manganotapiolite (MnTa2O6) by r2SCAN+U => Mn-site μ_spin magnitude (incl. SOC) 4.20 μ_B
CsNp2Se6 (#12) by r2SCAN+rVV10 => Np-site μ_spin magnitude (incl. SOC) 3.27 μ_B, total spin magnetization with SOC 6.75 μB per formula unit
PbCu(SO4)(OH)2 (P21/m) by r2SCAN+U+rVV10 => Cu-site μ_spin magnitude (incl. SOC) 0.72 μ_B, total spin magnetization with SOC 1.00 μB per formula unit
Tl2MnVF6 (Fm-3m) by r2SCAN+U => Mn-site μ_spin magnitude (incl. SOC) 4.27 μ_B, V-site μ_spin magnitude (incl. SOC) 2.26 μ_B, total spin magnetization with SOC 2.00 μB per formula unit
W2Pd9Cu (#123) by r²SCAN => W-site μ_spin magnitude (incl. SOC) 0.00 μ_B
Np2AmO6 (#164) by r²SCAN => Np-site μ_spin magnitude (incl. SOC) 2.33 μ_B, Am-site μ_spin magnitude (incl. SOC) 4.95 μ_B, total spin magnetization with SOC 10.59 μB per formula unit
Ra2CaPuO6 (#12) by r²SCAN => Pu-site μ_spin magnitude (incl. SOC) 0.20 μ_B
Ru2PdPt9 (#123) by r²SCAN => Ru-site μ_spin magnitude (incl. SOC) 1.73 μ_B
BaWF7 (#14) by r2SCAN+U => W-site μ_spin magnitude (incl. SOC) 0.42 μ_B, total spin magnetization with SOC 0.97 μB per formula unit
ScHf5Fe4 (#123) by r²SCAN => Sc-site μ_spin magnitude (incl. SOC) 0.68 μ_B, total spin magnetization with SOC 3.20 μB per formula unit
CeCm3(PO4)4 (#8) by r2SCAN+U => Ce-site μ_spin magnitude (incl. SOC) 0.94 μ_B, absolute local spin moment on curium including SOC 6.30 μ_B, total spin magnetization with SOC 5.85 μB per formula unit
Sc2InPuO8 (#65) by r²SCAN => Pu-site μ_spin magnitude (incl. SOC) 1.07 μ_B
GdI3·9H2O (#59) by r2SCAN+rVV10 => Gd-site μ_spin magnitude (incl. SOC) 6.88 μ_B, total spin magnetization with SOC 6.97 μB per formula unit
SrPdIrO6 (#163) by r²SCAN => Ir-site μ_spin magnitude (incl. SOC) 0.98 μ_B, O-site μ_spin magnitude (incl. SOC) 0.19 μ_B
TiPdSb (P-62m) by r²SCAN => Ti-site μ_spin magnitude (incl. SOC) 1.01 μ_B
CrFeIr6 (P-6m2) by r²SCAN => Cr-site μ_spin magnitude (incl. SOC) 1.98 μ_B, Fe-site μ_spin magnitude (incl. SOC) 3.14 μ_B, total spin magnetization with SOC 0.90 μB per formula unit
Na2CePuBr8 (#10) by r2SCAN+U => Ce-site μ_spin magnitude (incl. SOC) 1.00 μ_B, Pu-site μ_spin magnitude (incl. SOC) 4.63 μ_B, total spin magnetization with SOC 5.84 μB per formula unit
RbYPuBr6 (#163) by r2SCAN+U => Pu-site μ_spin magnitude (incl. SOC) 5.38 μ_B, total spin magnetization with SOC 5.86 μB per formula unit
Ba2AmSnO6 (#225) by r²SCAN => Am-site μ_spin magnitude (incl. SOC) 4.34 μ_B, total spin magnetization with SOC 4.83 μB per formula unit
BiFe2InO6 (R3) by r2SCAN+U => Fe-site μ_spin magnitude (incl. SOC) 3.91 μ_B
HfNbV (#74) by r²SCAN => V-site μ_spin magnitude (incl. SOC) 1.26 μ_B
Pa3PuN7 (#63) by r²SCAN => Pu-site μ_spin magnitude (incl. SOC) 1.97 μ_B
CeUBr2Cl4 (#6) by r2SCAN+U => Ce-site μ_spin magnitude (incl. SOC) 0.98 μ_B, U-site μ_spin magnitude (incl. SOC) 2.66 μ_B
Sr3Rh4Bi4 (#217) by r2SCAN+rVV10 => Rh-site μ_spin magnitude (incl. SOC) 0.34 μ_B, total spin magnetization with SOC 1.68 μB per formula unit
Fe3Co2Pt4 (#12) by r²SCAN => Co-site μ_spin magnitude (incl. SOC) 2.05 μ_B, Pt-site μ_spin magnitude (incl. SOC) 0.36 μ_B, total spin magnetization with SOC 14.55 μB per formula unit
TaCo5 (#65) by r²SCAN => Ta-site μ_spin magnitude (incl. SOC) 0.30 μ_B, total spin magnetization with SOC 6.44 μB per formula unit
Ac3NpN4 (#31) by r²SCAN => Np-site μ_spin magnitude (incl. SOC) 2.71 μ_B
Na2Li2NiTeO6 (#5) by r2SCAN+U => Ni-site μ_spin magnitude (incl. SOC) 1.69 μ_B
Ca3Mn2Ir2O12 (P1) by r2SCAN+U => Mn-site μ_spin magnitude (incl. SOC) 2.92 μ_B, Ir-site μ_spin magnitude (incl. SOC) 0.76 μ_B, total spin magnetization with SOC 2.40 μB per formula unit
Rb3NpF6 (#14) by r²SCAN => Np-site μ_spin magnitude (incl. SOC) 3.30 μ_B, total spin magnetization with SOC 3.88 μB per formula unit
K2VTe3O12 (#166) by r²SCAN => V-site μ_spin magnitude (incl. SOC) 0.73 μ_B
LiNiPaO4 (#74) by r2SCAN+U => Ni-site μ_spin magnitude (incl. SOC) 1.68 μ_B